Simulation summary

[DD-PBE0 on HSE06 geometries] bixbyite In2O3 in Ia-3, no. 206, N–Zn defect pair (N_{O}–Zn_{In}), charge +3, spin 1/2, on the In site with 6 O at a mean 2.19 Å, about C1 symmetry, nucleus: In with 6 O at 2.11 to 2.36 Å, 3.43 Å from the atom with the most spin: quadrupolar coupling constant C_Q of ¹¹⁵In = 255 MHz, integrated spin magnetization in the atom's Voronoi volume = 0.005 electrons